transition-state theory on rev-vdW-DF2//r²SCAN+rVV10 run on clean Mo(110), tris(tert-butoxy)(hydroxy)silane adsorbed on a full inhibitor layer of (dimethylamino)trimethylsilane (bound by SiMe3(NMe2) → SiC5H14N* + ½ H2; 2.0 per nm²), 1.54 nm² surface unit cell, gas-phase pressure of 10 Pa (remark: not checked against measurements; with estimated vibrations) finished: log10 θeq of the intact molecule at 250 °C, neglecting reactions = -10.3
HSE06-D3(BJ)//r²SCAN+rVV10 run on a-HfO₂ (6.7 OH/nm²), tris(methylcyclopentadienyl)yttrium adsorbed, 1.19 nm² surface unit cell (remark: not checked against measurements; crowded by its periodic images; one patch of a glass that a learned potential made) finished: adsorption energy of the intact molecule, negative when bound = -1.71 eV